First-principles data

BaPtOsO6 [P312] / DFT-r2SCAN / net magnetization: 0.2 μB per atom
trigonal Zr₃TeBr₇ [P3m1, #156] / r²SCAN+rVV10 / net magnetization: 0.0 μB per atom
tetragonal TiFeRh₄Zn₂ [P4/mmm, #123] / DFT-r2SCAN / net magnetization: 0.5 μB per atom
La4AlSi [R3m] / DFT-r2SCAN / net magnetization: 0.0 μB per atom
NpV2PoO8 [Imm2] / DFT-r2SCAN / net magnetization: 0.4 μB per atom
hexagonal K₅V₃Cl₁₂ [P6̄2m, #189] / r²SCAN+U+rVV10 / net magnetization: 0.4 μB per atom
orthorhombic Zr₂Rh₃Pd₃ [Pmmm, #47] / DFT-r2SCAN / net magnetization: 0.1 μB per atom
Co5CuGa6 [P2/m] / DFT-r2SCAN / net magnetization: 0.0 μB per atom
Li4MgCo3O8 [C2/m] / r²SCAN+U / net magnetization: 0.0 μB per atom
tetragonal HfMn₃Pt₁₂ [P4/mmm, #123] / DFT-r2SCAN / net magnetization: 0.9 μB per atom
hexagonal Sc₂Sn [P6₃/mmc, #194] / DFT-r2SCAN / net magnetization: 0.6 μB per atom
hexagonal Sc₆ZnP₂ [P6̄2m, #189] / DFT-r2SCAN / net magnetization: 0.7 μB per atom
VNi3Al2 [P4/mmm] / DFT-r2SCAN / net magnetization: 0.0 μB per atom
tetragonal NiRhCu₄ [P4/mmm, #123] / DFT-r2SCAN / net magnetization: 0.1 μB per atom
orthorhombic La₆Ag₅Sb [Immm, #71] / DFT-r2SCAN / net magnetization: 0.2 μB per atom
orthorhombic La₆Fe₂In [Immm, #71] / DFT-r2SCAN / net magnetization: 0.0 μB per atom